Computed values

Sc4RuAg3 (space group P4/mmm), (110) surface, 6.9 Å film
functional: DFT-r2SCAN
density of states within about 0.2 eV of the Fermi level: 0.874 states/eV per atom

Ta4AlC3 MAX phase, Ag_Al center, Ag doping level: 16.7%
functional: DFT-HSE06
density of states within about 0.4 eV of the Fermi level: 0.210 states/eV per atom